DFT results

HSE06 on r2SCAN geometries run on low-density a-InGaZnO4 (ρ = 5.53 g/cm³), O atom (bonded to 1 In and 2 Ga; 2.83 Å from the defect) at an O vacancy (charge +2; the missing O was bonded to 2 In and 1 Ga; nearest metals In at 2.1 Å, In at 2.5 Å, Ga at 2.6 Å, Ga at 3.2 Å and Zn at 3.6 Å) (remark: such values missed their lab check; a learned potential made the glass; includes a lasting rearrangement of the glass) finished: ¹⁷O NMR quadrupolar coupling parameter C_Q = 5.67 MHz
r2SCAN meta-GGA run on amorphous InZnO_x (In/Zn = 1/1), O atom (bonded to 3 In and 1 Zn; to 2 In and 1 Zn without the defect; 2.63 Å from the defect) at interstitial H (charge -1; as H on metal; nearest metals Zn at 1.6 Å, Zn at 1.8 Å, In at 2.6 Å, In at 2.8 Å and Zn at 3.2 Å) (remark: such values missed their lab check; a learned potential made the glass; usually not the lowest form at this charge; includes a lasting rearrangement of the glass) finished: ¹⁷O NMR quadrupolar coupling parameter C_Q = -2.08 MHz, asymmetry parameter of the nuclear quadrupole interaction = 0.82
LAK on r2SCAN geometries run on a-In–Ga–Zn–O with cation ratio In:Ga:Zn = 2:1:2, O atom (bonded to 3 Ga; to 2 In and 2 Ga without the defect; 2.94 Å from the defect) at interstitial H (charge +1; as a hydroxyl; nearest metals Ga at 2.3 Å, Ga at 2.5 Å, Zn at 2.7 Å, Ga at 3.3 Å and In at 3.3 Å) (remark: such values missed their lab check; a learned potential made the glass; includes a lasting rearrangement of the glass) finished: ¹⁷O NMR quadrupolar coupling parameter C_Q = -2.29 MHz
r2SCAN meta-GGA run on amorphous InGaO_x (In/Ga = 2/1), O atom (bonded to 3 In and 1 Ga; 2.82 Å from the defect) at an O vacancy holding two H (charge 0; as two H on metals; the missing O was bonded to 3 In and 1 Ga; nearest metals Ga at 1.9 Å, In at 2.2 Å, In at 2.3 Å, In at 2.5 Å and In at 3.4 Å) (remark: such values missed their lab check; a learned potential made the glass) finished: ¹⁷O NMR quadrupolar coupling parameter C_Q = 2.31 MHz, asymmetry parameter of the nuclear quadrupole interaction = 0.56